DFT results

When Ti8C4N3 (C2/m) is calculated with DFT (r2SCAN), the spectral width of the hyperbolic region is 0.00 eV, the C*_ab is 8, the lightness L* is 72, the a* (+ red, − green) is 4, the CIELAB b* is 7 and the minimum plasma energy over polarizations is 3.40 eV.